Calculated properties

- Cr2O3 (space group Pbcn): r2SCAN+U magnetic moment per atom 0.00 Bohr magnetons per atom
- Ca4VO5 (space group I4/m): r2SCAN+U magnetic moment per atom 0.00 Bohr magnetons per atom
- tungsten trioxide (space group I4_1md): r2SCAN+U magnetic moment per atom 0.00 Bohr magnetons per atom
- Ba3ZnTa2O9 (space group P-3m1): DFT-r2SCAN magnetic moment per atom 0.00 Bohr magnetons per atom